Computed values

## the reaction MoI* + H* → Mo* + HI* on Mo(321)
rev-vdW-DF2 results
remark: this method puts whole depositions too far uphill
reaction energy E_rxn, non-interacting separate adsorbates: 2.55 eV

## amorphous In-Zn oxide (In:Zn = 1:3), O atom (bonded to 1 In and 3 Zn; 3.56 Å from the defect) at an O vacancy (charge 0; the missing O was bonded to 1 In and 3 Zn; nearest metals Zn at 1.7 Å, Zn at 1.8 Å, In at 2.0 Å, Zn at 2.4 Å and In at 3.3 Å)
HSE06 on r2SCAN geometries results
remark: such values missed their lab check; a learned potential made the glass; the sign means little, as η is near 1
C_Q(¹⁷O): 3.15 MHz

## an isolated pair of neutral Cl and Bi atoms, lowest electronic state found, classical scattering by the repulsive part of the potential, by centre-of-mass energy
scalar-relativistic ωB97M-V results
remark: not checked against measurements
diffusion cross section at 100 eV: 4.84 Å²
diffusion cross section at 300 eV: 2.93 Å²
diffusion cross section at 1000 eV: 1.55 Å²
diffusion cross section at 3000 eV: 0.787 Å²

## fluorinated silicate glass (SiOF) containing 7 at.% F (Si36F8O68 cell), one triplet O2 molecule, energetically preferred site in one glass model, centered 3.02 Å from the nearest atom of the unperturbed network, closest approach O–F at 3.02 Å, guest at rest
r2SCAN+rVV10 results
remark: the glass is a bond-switching model; the search can miss sites where the gas takes an electron or reacts
highest harmonic frequency of the guest (host atoms fixed): 1630 1/cm
2nd highest guest harmonic frequency in the frozen-host approximation: 90 1/cm
3rd highest harmonic eigenfrequency of the guest with the glass immobilised: 80 1/cm
4th largest harmonic wavenumber of the guest species with the host immobilized: 60 1/cm
5th largest harmonic wavenumber of the guest species with the host immobilized: 50 1/cm
6th largest harmonic wavenumber of the guest species with the host immobilized: 40 1/cm

## a-Si3N4 (NH2 areal density = 4.3 nm⁻², NH areal density = 4.3 nm⁻²), etch step (*N)3Si(NH2) + HF(g) + H2O(g) → (*N)2SiF(NH2) + *NH + H2O(g) (HF breaking the Si-N back bond, with H2O as the proton's relay), reacting Si initially has N nearest neighbors at 1.72, 1.75, 1.77 and 1.77 Å and loses its bond to the one at 1.77 Å, 1.16 nm² cell
HSE06-D3(BJ)//r2SCAN+rVV10 with a ωB97M-V cluster correction results
remark: not checked against measurements; its edge-sharing tetrahedra may be unusually reactive; one patch of a glass that a learned potential made; one site of one small amorphous model; the surface is metastable, as it has a lower form
energy of the separated products relative to the separated reactants: -1.15 eV
reaction energy from separated reactants to adsorbed products: -1.56 eV
E_des of the gaseous product: 0.41 eV

## SiH4 on an initially clean TiO2(001) surface, anatase polymorph, molecular adsorption, coverage 0.78 nm⁻²
RPBE-D3//r2SCAN+rVV10 results
remark: not checked against measurements; the real surface's reconstruction is left out; at best metastable, as a reacted form is lower in r2SCAN+rVV10
adsorption energy, defined as E(adsorbate/surface) − E(surface) − E(free adsorbate): -0.72 eV

## aqueous cleavage of the Ge-Ge bond of Ge(GeH3)(OH)2-GeH3 (a cluster model of germanium) by two HF, 3 extra explicit H2O, [preassociated etchant] = 1 M, associative mechanism
ωB97M-V/C-PCM//B3LYP-D4 results
remark: this method missed its lab check
ΔGRC relative to isolated reactants (T = 25 °C): 29.0 kJ/mol
Gibbs energy of the addition intermediate at 25 °C measured from the isolated reactants: 54.8 kJ/mol
Gibbs free energy of TS2 (Ge–Ge cleavage with 3 H transfers) relative to the separated reactants at 25 °C: 152.5 kJ/mol
free energy of the product complex with respect to the isolated reactants at 25 °C: 4.4 kJ/mol

## AlN(0001), with NH2 on three in four of the top Al atoms and NH3 on the rest, reaction N-H* + MoO2(acac)2 → N-MoO2(acac)* + Hacac (MoO2(acac)2 = bis(acetylacetonato)dioxomolybdenum), 1.00 nm² cell
HSE06-D3(BJ)//r2SCAN+rVV10 results
remark: r2SCAN+rVV10 missed its lab check on barriers; a higher saddle may lie on the way; an unconfirmed saddle; crowded by its periodic images; the polar slab has an unscreened field
barrier height measured from the adsorbed state: 1.71 eV